HSE06 on r2SCAN geometries gives an O atom (bonded to 1 In, 1 Ga and 1 Zn; 2.46 Å from the defect) at interstitial H (charge +1; as a hydroxyl; nearest metals Zn at 2.4 Å, Zn at 2.4 Å, Ga at 2.7 Å, In at 2.9 Å and Zn at 3.4 Å) in low-density a-InGaZnO$_{4}$ (ρ = 4.75 g/cm³) (remark: such values missed their lab check; a learned potential made the glass) a quadrupole coupling C_Q of ¹⁷O of 5.36 MHz.